Simulation summary

[r2SCAN+rVV10] GeF2 (space group P212121), substitutional Pb impurity at the Ge site, substitution level 1/8: a = 4.495 angstrom, lattice constant b = 5.180 angstrom, c = 7.948 angstrom, average distance from the dopant site to its 2 nearest neighbors = 2.407 angstrom, per-atom volume change ΔV/V0 = 1.056 %
[r2SCAN] BaAl4O7 (space group C2/c), Zn substituting for Al (site 2 of 2), 1 in 8: a = 13.30 angstrom, lattice constant b = 9.357 angstrom, c = 5.591 angstrom, average distance from the dopant site to its 4 nearest neighbors = 1.914 angstrom, per-atom volume change ΔV/V0 = 1.655 %